| Crystal | Symmetry | System | Theory | Calculated bandgap [eV] |
|---|---|---|---|---|
| Bi1 Rh1 Zr1 | F-43m, No. 216 | under biaxial strain of -1% in the (001) plane | HSE06 | 1.34 |